First-principles data

a collision-limit estimate on CCSD(T)//PBE0-D3(BJ) with Lindemann falloff gives the gas-phase reaction NbCp(CO)4 → NbCp(CO)3 + CO (remark: not checked against measurements; a ground state's spin is unsure; the products need a change of spin) a log10 of an upper bound on the rate constant in s⁻¹ (300 °C, in 100 Pa of N2) of 2.2.